Calculations on CoLaC₂ in Amm2 with r2SCAN yield a D_calc of 6.77 g/cm³, a decomposition energy ΔE_d (compound minus competing phases) of 21 meV/atom, an E_coh of 6.26 eV per atom and a D(E_F) of 0.30 per eV per atom.
Calculations on ZnCs₃Br₅ in I4/mcm with PBE yield a D_calc of 3.79 g/cm³, a decomposition energy ΔE_d (compound minus competing phases) of 1 meV/atom and an E_coh of 2.69 eV per atom.
With r2SCAN, we obtain for NiScSi₃ in Cmmm a D_calc of 4.14 g/cm³, a decomposition energy ΔE_d (compound minus competing phases) of -22 meV/atom, an E_coh of 5.18 eV per atom and a D(E_F) of 0.24 per eV per atom. As measured, NiScSi3 (Amm2) has a density of 4.09 g/cm³ (measured density).
Calculations on Zn₄Cs₃Sb₅O₁₈ in P321 with r2SCAN+rVV10 yield a D_calc of 4.97 g/cm³, a decomposition energy ΔE_d (compound minus competing phases) of 48 meV/atom and an E_coh of 4.17 eV per atom.
With PBE, we obtain for C15 Pt₂Ca a D_calc of 12.46 g/cm³, a decomposition energy ΔE_d (compound minus competing phases) of -141 meV/atom, an E_coh of 5.26 eV per atom and a D(E_F) of 0.75 per eV per atom.
With r2SCAN+U, we obtain for MnSbO₄ in P2₁/c a D_calc of 5.92 g/cm³.
With r2SCAN, we obtain for Cu2GaAlSe4 in Pmn21 (no spin) a D_calc of 5.16 g/cm³ and an E_coh of 3.69 eV per atom.
With r2SCAN, we obtain for BeIrY in Pnma a D_calc of 9.56 g/cm³, an E_coh of 5.70 eV per atom and a D(E_F) of 0.55 per eV per atom.
Calculations on AuRb in I4₁md with PBE yield a D_calc of 5.32 g/cm³, a decomposition energy ΔE_d (compound minus competing phases) of 45 meV/atom and an E_coh of 2.14 eV per atom. In the lab, AuRb (CsCl type, Pm-3m) shows a density of 6.78 g/cm³.
With r2SCAN, we obtain for WTiB₂ in Amm2 a D_calc of 10.27 g/cm³, a decomposition energy ΔE_d (compound minus competing phases) of 11 meV/atom, an E_coh of 7.08 eV per atom and a D(E_F) of 0.18 per eV per atom.
With r2SCAN, we obtain for RhGdSi in Pnma a D_calc of 8.77 g/cm³, an E_coh of 5.74 eV per atom and a D(E_F) of 0.45 per eV per atom.
Calculations on MoSrRa₂O₆ in C2/m with r2SCAN yield a D_calc of 7.44 g/cm³ and an E_coh of 5.56 eV per atom.
Calculations on CdK₄P₂ in R3̄m with PBE yield a D_calc of 2.13 g/cm³ and an E_coh of 1.97 eV per atom.
Calculations on Lu₃SbN in I4₁/amd with r2SCAN yield a D_calc of 10.21 g/cm³, a decomposition energy ΔE_d (compound minus competing phases) of 109 meV/atom, an E_coh of 5.28 eV per atom and a D(E_F) of 0.57 per eV per atom.
With r2SCAN, we obtain for Na₂GeWO₆ in P2₁/c a D_calc of 6.33 g/cm³, a decomposition energy ΔE_d (compound minus competing phases) of 55 meV/atom and an E_coh of 5.23 eV per atom.
With PBE, we obtain for TaTlSe₃ in P6₃mc a D_calc of 7.30 g/cm³, a decomposition energy ΔE_d (compound minus competing phases) of 52 meV/atom, an E_coh of 4.21 eV per atom and a D(E_F) of 0.151 per eV per atom.